First-principles data

Calculations on LaAg2Sn (Fm-3m, #225) with r2SCAN yield an occupation n_5d per La atom of 2.5, a centre of gravity of the occupied La 5d states with respect to the Fermi energy of -2.71 eV, an occupation n_4f per La atom of 0.2, a centre of gravity of the occupied La 4f states with respect to the Fermi energy of -2.22 eV, an occupation n_4d per Ag atom of 9.7 and a centre of gravity of the occupied Ag 4d states with respect to the Fermi energy of -5.34 eV.
With r2SCAN, we obtain for Ti4SiPN2 (P-6m2, #187) an occupation n_3d per Ti atom of 2.8, a centre of gravity of the occupied Ti 3d states with respect to the Fermi energy of -3.03 eV, an occupation n_3p per Si atom of 2.9, a centre of gravity of the occupied Si 3p states with respect to the Fermi energy of -3.56 eV, an occupation n_3p per P atom of 3.7 and a centre of gravity of the occupied P 3p states with respect to the Fermi energy of -3.94 eV.
With r2SCAN+rVV10, we obtain for Ag2Te3 (Immm) an occupation n_4d per Ag atom of 9.9, a centre of gravity of the occupied Ag 4d states with respect to the Fermi energy of -4.42 eV, an occupation n_5s per Te atom of 1.9, a centre of gravity of the occupied Te 5s states with respect to the Fermi energy of -11.45 eV, an occupation n_5p per Te atom of 4.3 and a centre of gravity of the occupied Te 5p states with respect to the Fermi energy of -3.06 eV.
Calculations on Ca4ZnIn2 (R-3m) with r2SCAN yield an occupation n_3d per Zn atom of 10, a centre of gravity of the occupied Zn 3d states with respect to the Fermi energy of -7.09 eV, an occupation n_5s per In atom of 1.6, a centre of gravity of the occupied In 5s states with respect to the Fermi energy of -5.20 eV, an occupation n_5p per In atom of 3.6 and a centre of gravity of the occupied In 5p states with respect to the Fermi energy of -0.96 eV.
Calculations on Ca4NH5 (Immm, #71) with r2SCAN yield an occupation n_2p per N atom of 4.9, an occupied N 2p band center relative to the valence band maximum of -0.30 eV, an occupation n_1s per H atom of 1.6 and an occupied H 1s band center relative to the valence band maximum of -2.41 eV.
With r2SCAN, we obtain for BaMnAsF (P4/nmm, #129) an occupation n_4p per As atom of 4.6, an occupied As 4p band center relative to the valence band maximum of -2.27 eV, an occupation n_2p per F atom of 5.7 and an occupied F 2p band center relative to the valence band maximum of -5.68 eV.
Calculations on BaSr6Zn2 (C2/m, #12) with r2SCAN yield an occupation n_5p per Ba atom of 6.0, a centre of gravity of the occupied Ba 5p states with respect to the Fermi energy of -14.52 eV, an occupation n_3d per Zn atom of 10 and a centre of gravity of the occupied Zn 3d states with respect to the Fermi energy of -7.11 eV.
With r2SCAN, we obtain for Li3Si9B36C (R3m, #160) an occupation n_3p per Si atom of 2.6, a centre of gravity of the occupied Si 3p states with respect to the Fermi energy of -2.71 eV, an occupation n_2p per B atom of 2.4, an occupation n_2p per C atom of 3.5 and a centre of gravity of the occupied C 2p states with respect to the Fermi energy of -3.57 eV.
With r2SCAN, we obtain for Zr3Rh2PdZnIn2 (Amm2) an occupation n_3d per Zn atom of 9.9, a centre of gravity of the occupied Zn 3d states with respect to the Fermi energy of -7.17 eV, an occupation n_5s per In atom of 1.1, a centre of gravity of the occupied In 5s states with respect to the Fermi energy of -6.17 eV, an occupation n_5p per In atom of 2.4 and a centre of gravity of the occupied In 5p states with respect to the Fermi energy of -2.78 eV.
With r2SCAN, we obtain for FeSc4Cl5 (P42/nnm, #134) an occupation n_3d per Fe atom of 6.9, an occupied Fe 3d band center relative to the valence band maximum of -1.28 eV, an occupation n_3d per Sc atom of 1.8, an occupied Sc 3d band center relative to the valence band maximum of -2.05 eV, an occupation n_3p per Cl atom of 5.5 and an occupied Cl 3p band center relative to the valence band maximum of -5.81 eV.
With r2SCAN+rVV10, we obtain for C8H22Al2F2N2O8P2 (P-1, #2) an occupation n_2p per C atom of 3.1, an occupied C 2p band center relative to the valence band maximum of -3.48 eV, an occupation n_3p per P atom of 1.1, an occupied P 3p band center relative to the valence band maximum of -4.95 eV, an occupation n_2p per O atom of 5.1 and an occupied O 2p band center relative to the valence band maximum of -2.54 eV.
With r2SCAN, we obtain for Zn2P2S7 (C2) an occupation n_3d per Zn atom of 10, an occupied Zn 3d band center relative to the valence band maximum of -6.36 eV, an occupation n_3p per P atom of 2.8, an occupation n_3p per S atom of 4.7 and an occupied S 3p band center relative to the valence band maximum of -2.60 eV.